First-principles data

* F-terminated Ge(111) with one F per top-layer Ge atom, etch step (*Ge)3GeF + Cl2(g) → (*Ge)2GeClF + *GeCl (Cl2 breaking the Ge-Ge back bond), periodic surface cell, 1.25 nm² in area: RPBE//r2SCAN+rVV10 (remark: not checked against measurements) best-site reaction energy, ΔEr, with the separated reactants as the zero of energy 0.52 eV